Calculated properties

## the reaction TaCl5(g) + 13/2 SiHCl3(g) → TaSi2(s) + 9/2 SiCl4(g) + 13/2 HCl(g)
optB88-vdW//rev-vdW-DF2 results
remark: this method missed its lab check, putting depositions too far uphill
ΔE_rxn (electronic): 4.49 eV
Gibbs reaction energy at 200 °C, all gases at 1 bar each: 2.70 eV
Gibbs reaction energy at 300 °C, all gases at 1 bar each: 2.35 eV
Gibbs reaction energy at 400 °C, all gases at 1 bar each: 2.00 eV

## insertion WO2Cl2(g) + SiCl2(g) → WO2(SiCl3)Cl(g)
PW6B95-D3(BJ)//ωB97X-D3(BJ) results
remark: the same calculation in ωB97M-V missed its lab check on transition metals' reaction enthalpies
ΔH_rxn at 298 K: -108.2 kJ/mol

## wz-AlN with La on 16.7% of all cation sites, ordered into alternate cation layers along c, Al40La8N48 supercell, zero stress
r²SCAN+rVV10 results
remark: this method missed its lab check
k_t²: 3.6 %

## Cl substituting for Ni at the Σ3 (111)[1-10] symmetric tilt grain boundary in CsCl-type NiAl, areal solute density 1.76 atoms/nm²
DFT-PBEsol results
remark: not checked against measurements
segregation energy at the most favourable site relative to the corresponding bulk NiAl site, negative if bound: -1.38 eV

## gas-phase reaction AlCl2(OMe) → AlCl2 + OMe
a collision-limit estimate on PBE0-D3(BJ) results
remark: not checked against measurements
log₁₀ of the upper-bound high-pressure-limit rate coefficient in s⁻¹ at 200 °C: -30.0
log₁₀ of the upper-bound high-pressure-limit rate coefficient in s⁻¹ at 300 °C: -21.6
log₁₀ of the upper-bound high-pressure-limit rate coefficient in s⁻¹ at 400 °C: -15.6

## wurtzite AlN with In on 16.7% of the cation sites, (0001) film at -1% biaxial strain, one quasi-random Al40In8N48 cell
r²SCAN+rVV10 results
remark: not checked against measurements
open-circuit LA velocity along c, vL^D: 9.78 km s⁻¹

## diamond cubic silicon in No. 227, substitutional Rh impurity, charge 0, spin 1/2, about C3v symmetry, nucleus: Si with 1 Rh at 2.30 Å and 3 Si at 2.35 to 2.39 Å, 3.9 Å from the atom with the most spin, mean of 3 alike
PBEsol on HSE06 geometries results
remark: sensitive to the k-mesh; the isotropic part lacks core polarization
²⁹Si isotropic hf coupling (Axx + Ayy + Azz)/3: -8.55 MHz
anisotropic ²⁹Si hyperfine constant b (A∥ = a + 2b): -2.17 MHz

## gas-phase ligand-exchange reaction WF6 + AlH3 → WHF5 + AlH2F
r²SCAN-D4//ωB97X-D3(BJ) results
remark: not checked against measurements
ΔH_rxn at 298 K: -4.0 kJ/mol

## organosilicate glass (SiCOH) with 25% of its bridges as Si-CH2-Si (Si32C16O48H32 model), reaction Si-O + HBr → Si-Br + H-O of one molecule with one Si-O bond, at one Si–O–Si linkage of 131°, 1.62 Å breaking bond selected for a low-energy final state, target Si bonded to 4 O, leaving O to 2 Si
r²SCAN+rVV10 results
remark: this method missed its lab check on reaction energies; the glass is a bond-switching model
overall reaction energy from the free gas molecule and guest-free glass to the product (negative if downhill): -0.02 eV

## [AuBr3(H2O)](aq), square planar, S = 0
B3LYP-D4/C-PCM with no outer waters results
length of the shortest Au–Br bond: 2.415 Å
longest bonded Au–Br distance: 2.477 Å
r(Au–O_water): 2.132 Å

## oxygen vacancy near the a-Al2O3/a-In3GaZn2O8 interface, 2.4 Å into the amorphous In3GaZn2O8 from interface 2, total charge 0, reaction: the O vacancy + H2 → 2 H on its cations
DFT-HSE06 results
remark: one path at one site in one model; not checked against measurements
ΔEIS vs. neutral site + H2(g): 0.66 eV
saddle-point energy relative to the neutral site and H2 at infinite separation: 2.18 eV
EFS relative to neutral site + H2(g): 1.09 eV

## Pca2_1 Hf0.5Zr0.5O2 (001) slab in vacuum (6 cation layers), P ∥ c, alternating Hf/Zr planes, 4 H2O(ads) per face and 1 H⁺ moved (P+ face → P− face) per 26 Å²
r²SCAN+rVV10 results
remark: not checked against measurements; some molecules are loosely bound and turn easily; sensitive to the arrangement of H
E_vac(P+ face) − E_vac(P− face): -0.17 eV

## isolated system of one neutral vanadium atom and one neutral mercury atom, lowest-energy state found, with respect to the isolated atoms
scalar-relativistic ωB97M-V results
remark: not checked against measurements
interaction energy ΔE_int at 0.3 Å: 10235.9 eV
interaction energy ΔE_int at 0.35 Å: 6834.4 eV
interaction energy ΔE_int at 0.4 Å: 4667.9 eV
interaction energy ΔE_int at 0.45 Å: 3287.1 eV
interaction energy ΔE_int at 0.5 Å: 2384.1 eV
interaction energy ΔE_int at 0.6 Å: 1322.2 eV

## reaction of Si(NH2)(OH)2-N(SiH3)2 (SiN cluster model) with liquid water to break the Si-N bond, +3 explicit H2O, pure H2O, associative
LC-ωPBE-D3(BJ)/SMD//B3LYP-D4 results
remark: this method missed its lab check; the change with temperature is unreliable; ωB97M-V's Si-N barriers are far below those from measured etch rates
base-10 logarithm of the per-bond Eyring rate (s⁻¹) in neat water at 80 °C: 3.0
base-10 logarithm of the per-bond Eyring rate (s⁻¹) in neat water at 160 °C: 3.0

## polar orthorhombic (Pca21) Hf0.5Zr0.5O2 with Al on 6.25% of the cation sites, Ge on 3.12% of the cation sites and compensating vacancies on 1.56% of the O sites, stress-free, one quasi-random Zr15Hf14Al2GeO63 cell
DFT-HSE06 results
remark: not checked against measurements; the polar phase is strongly distorted
direction-averaged optical permittivity: 4.44

## Ru(0001) (clean surface), inhibitor layer of C6H6 (bound by C6H6 → C6H6*), 1.57 nm² supercell
RPBE//r²SCAN+rVV10 results
remark: r2SCAN+rVV10 missed its lab check on layers' densities and losses
stepwise reaction energy per added molecule for a coverage increase from 0 to 0.6 molecules/nm²: -0.66 eV
stepwise reaction energy per added molecule for a coverage increase from 0.6 to 1.3 molecules/nm²: -0.33 eV
stepwise reaction energy per added molecule for a coverage increase from 1.3 to 1.9 molecules/nm²: -0.03 eV
stepwise reaction energy per added molecule for a coverage increase from 1.9 to 2.5 molecules/nm²: 0.52 eV